{"formula": "LiMgCl₂Br", "sg": "P2₁/m", "case": "(100) face, slab thickness = 12.5 Å", "xc": "HSE06", "E_vac − E_CBM [eV]": 2.15}
{"formula": "SrAg2GeS4", "sg": "I222", "case": "(001) surface, 11.4 Å film", "xc": "r2SCAN+SOC", "E_vac − E_CBM [eV]": 3.72}
{"formula": "AsP", "sg": "P21/m", "case": "sheet, 4 layers", "xc": "r2SCAN+D3(BJ)", "E_vac − E_CBM [eV]": 4.44}
{"formula": "Ca4GeS5", "case": "(100) film, about 9 Å thick (on the ordered crystal's own axes), with Cd for the outermost Ca", "xc": "r²SCAN", "E_vac − E_CBM [eV]": 3.61}